{"formula": "α-cristobalite SiO₂(101) surface with 4.9 single silanol groups per nm²", "case": "band of the O-H stretch of OH bonded to Al and Hf (one mode per cell) at the reacting site after the step Hf-O-H* + AlMe3 → Hf-O-AlMe2* + CH4 (earlier: HfCl4 binds at O-H and loses Cl as HCl, then H2O replaces the grafted group's Cl with OH, releasing HCl (three times)), 1.6 nm² cell", "xc": "rev-vdW-DF2", "remark": "such values missed their lab check in r2SCAN+rVV10; the product may have lower forms", "harmonic wavenumber [cm-1]": 3730}